DFT results

DFT-r2SCAN run on MgO (space group Fm-3m), N on O's site next to interstitial H, charge +1, Cs but nearly C3v symmetry finished: H–N bond length at the defect = 1.022 Å, H···A distance (A = nearest acceptor faced by the defect H, here O) = 2.167 Å, total spin moment m_spin = 1 μ_B